Simulation summary

Formula  Space group  Functional  Incompressibility [GPa]  measured
SrUO4  R-3m  r²SCAN  147  -
B1 Sc6 Tl2  P-3m1  r²SCAN  67  -
α-Ti  P6_3/mmc  r²SCAN  118  bulk modulus 108 GPa (polycrystal, annealed, commercial purity)
Al1 Cr3 O6  R3  r²SCAN+U  238  -
O3 Zr2  P4_2/nmc  PBE  229  -
Li2W2P3Cl  P63/mmc  r²SCAN  92  -
Al2 Ir2 Th1  P4/nmm  r²SCAN  162  -
Cu2 Ge2 Sc1  I4/mmm  r²SCAN  115  -